Simulation summary

- RbCoCl3 (Pm-3m), element: Co: PBEsol+U+V (U and V by linear response) largest atomic magnetic moment from PBEsol+U+V 2.68 μ_B
- Rb2CaBr4 (No. 139): AFQMC on cohesion (against r2SCAN+rVV10) auxiliary-field quantum Monte Carlo correction to the cohesive energy -0.08 eV atom⁻¹
- YSbO4 (P2/c): LDA magnetization M 0.00 μB per atom
- CoIr2Pd2 (No. 164): r²SCAN site magnetic moment (max.) 2.22 μ_B, spontaneous magnetization 0.00 T, unsigned degree of spin polarisation at EF 0.0 %, energy of the lowest non-ferromagnetic order relative to the ferromagnetic state -37 meV per magnetic atom
- RbBaSb (No. 194): HSE06 calculated band gap Eg 0.87 eV
- ZnTcF6 (No. 148): r²SCAN ρ 4.48 g/cm^3, E_hull (compound itself excluded from the hull) -72 meV atom⁻¹, cohesive energy of the solid 4.15 eV atom⁻¹
- Cs3YF6 (P-1): DD-r2SCANH with spin-orbit coupling offset of the lowest direct gap above the band gap computed with DD-r²SCANH 0.02 eV
- Na2FeO3 (No. 12), double counting: following, kelvin: 600: PBEsol+DMFT at 600 K magnetic-ion contribution to the states at the poorer edge of that gap 40 %
- Nb2ReB2 (No. 127): r²SCAN volume 12.0 Å³/atom
- Mn4AsCl5 (P2/m): r2SCAN+U+rVV10 ρ 3.30 g/cm^3, E_hull (compound itself excluded from the hull) 33 meV atom⁻¹
- LiCu3UO8 (No. 156): r²SCAN volume 10.7 Å³/atom
- Rb2YBiS4 (No. 13): r2SCAN+rVV10 volume 27.7 Å³/atom
- monoclinic double perovskite Sr2CaMoO6: r²SCAN bulk modulus K 126 GPa
- CsCuZrS3 (No. 63): r²SCAN formation energy from the elements -1.50 eV atom⁻¹
- BaSi2S5 (No. 227): r²SCAN electronic dielectric permittivity εel (r2SCAN meta-GGA) 4.29
- BaPdAs (No. 187): r²SCAN magnetization M 0.00 μB per atom
- In3GaAl2O9 (Cm): r²SCAN formation energy from the elements -2.34 eV atom⁻¹
- MgFeSi2O6 (No. 87): r2SCAN+U volume 11.6 Å³/atom
- TmIr4B4 (No. 86): PBE (remark: 4f levels left out) calculated band gap Eg 0.00 eV [experiment: TmIr4B4 (B4CeCo4 type, P42/nmc): band gap = 0 eV (a metal, no gap)]
- CoUO4 (No. 74): r2SCAN+U bulk modulus K 115 GPa
- YAuCl6 (No. 5): r²SCAN volume 30.8 Å³/atom
- CsAuCl3 (No. 2): r2SCAN+rVV10 formation energy from the elements -1.26 eV atom⁻¹
- V4MnRu4Sn (No. 166): r²SCAN bulk modulus K 168 GPa
- LiSiON (No. 156): r²SCAN formation energy from the elements -1.91 eV atom⁻¹
- Ba6Cr5SiO16 (No. 146): HSE06 site magnetic moment (max.) 2.43 μ_B, spontaneous magnetization 0.00 T
- AgCdPS4 (No. 82): r²SCAN volume 22.1 Å³/atom
- K2CoH7 (No. 102): r²SCAN magnetization M 0.00 μB per atom
- K2HfCl6 (No. 87): r2SCAN+rVV10 volume 26.9 Å³/atom
- MgTiN2 (No. 166): PBEsol, harmonic lowest non-acoustic phonon frequency at Γ using the PBEsol functional (negative values denote imaginary modes) 49 cm^-1, highest Γ-point phonon frequency without LO-TO splitting (PBEsol) 680 cm^-1, lowest phonon frequency at cell-doubling q-points (PBEsol, negative if imaginary) -100 cm^-1, PBEsol frequency of the most unstable phonon mode (negative, or 0 if no mode is unstable) -100 cm^-1, ω_max (PBEsol phonons) 703 cm^-1
- Heusler UPd2Pb: PBE ρ 13.08 g/cm^3, E_hull (compound itself excluded from the hull) 106 meV atom⁻¹, cohesive energy of the solid 4.41 eV atom⁻¹, density of states at the Fermi level 1.38 per eV per atom
- CeCoSi (No. 129): PBE bulk modulus K 78 GPa
- CeNi4B (No. 191): r²SCAN rigidity modulus 77 GPa, modulus of elasticity in tension 200 GPa